Computed values

compound	system	theory	remark	effective two-electron correlation energy (U_eff) [eV]
interstitial O in amorphous Ga2O3	at a site where it rests at charge 0 as a peroxide ion, with O bonded to Ga at 1.93 Å, Ga at 1.95 Å, and O bonded to Ga at 1.93 Å	DD-PBE0	a learned potential made the glass; not checked against measurements, and a related check on crystals missed; a single hole may be bound too weakly; one site in one model; includes a lasting rearrangement of the glass	-0.65